Within HSE06, Sr_Hf–Ta_Hf in ferroelectric orthorhombic hafnium oxide (charge 0, spin 1/2, about C1 symmetry, nucleus: Hf with 7 O at 2.01 to 2.31 Å, 2.08 Å from the atom with the most spin) (remark: this charge is never the stable one; the electron may be partly the host's own; the isotropic part lacks core polarization) is found to have a ¹⁷⁷Hf Fermi contact hyperfine interaction of -25.2 MHz and a dipolar ¹⁷⁷Hf hyperfine coupling constant T (A∥ = a_iso + 2T) of -0.95 MHz.

Within r2SCAN on HSE06 geometries, La_Zr–W_Hf in HZO (HfZrO₄) (No. 7) (polar orthorhombic phase, Hf and Zr in alternate (001) planes, charge -1, spin 1, about C1 symmetry, nucleus: Hf with 7 O at 2.02 to 2.26 Å, 3.47 Å from the atom with the most spin) (remark: hardly checked against measurements for such a metal; the isotropic part lacks core polarization) is found to have a ¹⁷⁷Hf Fermi contact hyperfine interaction of 5.50 MHz and a dipolar ¹⁷⁷Hf hyperfine coupling constant T (A∥ = a_iso + 2T) of 0.24 MHz.